When interstitial H near the interface of pseudomorphic Si0.5Ge0.5 on Si(001) (interface 1, 1.4 Å into the Si0.5Ge0.5, charge-dependent bonding: 1 Ge + 1 Si (q = +1), 1 Si (q = -1)) is calculated with r2SCAN (remark: one site in one model; shallow levels aren't counted; its depth differs with its charge), the equilibrium trap charge state with the Fermi level at Ev of Si0.5Ge0.5 is 1 e and the thermodynamically stable charge state at EF = E_CBM in Si0.5Ge0.5 is -1 e. When a near-interface Si dangling bond with two Si and one Ge back-bonds in the HfO2/SiO2/Si-strained Si0.5Ge0.5(001) stack (0.6 Å inside Si0.5Ge0.5 from its lower (001) interface with SiO2 (interface 4)) is calculated with TASK (remark: one site in one model; shallow levels aren't counted), the equilibrium trap charge state with the Fermi level at Ev of Si0.5Ge0.5 is 0.00 e and the thermodynamically stable charge state at EF = E_CBM in Si0.5Ge0.5 is -1 e.